Computed values

PBEsol ΔSCF on HSE06 geometries run on Al0.25Ga0.75N capped with Si3N4 on its polar surfaces, Si atom (bonded to 4 N at 1.70 to 1.78 Å; 3.4 Å from the defect's centre; 3.2 Å into the amorphous Si3N4 from the interface at the N face (000-1) of Al0.25Ga0.75N) at an N vacancy (charge +1; 4.0 Å into the amorphous Si3N4 from the interface at the N face (000-1) of Al0.25Ga0.75N) in a stack (remark: atoms' shifts narrowly missed their lab check; one small model of the interface; the frozen core made Si's shifts 12% too large in test molecules) finished: ΔBE(Si 2p) vs. the interior mean of defect-free amorphous Si3N4 = 0.35 eV, initial-state contribution to the Si 2p core-level shift relative to the mean line position inside defect-free amorphous Si3N4 = 0.47 eV, final-state term in ΔEB(Si 2p), taking the interior mean of the defect-free amorphous Si3N4 as zero = -0.12 eV